At the MACE-MPA-0 (machine-learned potential) level, ScY2AlO6 in P-6m2, no. 187 (remark: without LO-TO splitting) shows a highest phonon wavenumber at q = 0 (without LO–TO splitting) of 812 cm⁻¹. At the GFN1-xTB (tight binding) level, ordered In0.5Ga0.5N in P-4m2, no. 115 (-3% biaxial strain in the (001) plane, other dimensions held) (remark: without LO-TO splitting) shows a highest phonon wavenumber at q = 0 (without LO–TO splitting) of 475 cm⁻¹. At the PET-OMAD-S (machine-learned potential) level, ordered Sn0.5Ge0.5Se0.5Te0.5 in P4/mmm, no. 123 (remark: without LO-TO splitting) shows a highest phonon wavenumber at q = 0 (without LO–TO splitting) of 116 cm⁻¹. At the DFT (LDA) level, Na4AsBr in I4/mmm, no. 139 (-3% biaxial strain in the (001) plane) (remark: without LO-TO splitting) shows a highest phonon wavenumber at q = 0 (without LO–TO splitting) of 239 cm⁻¹.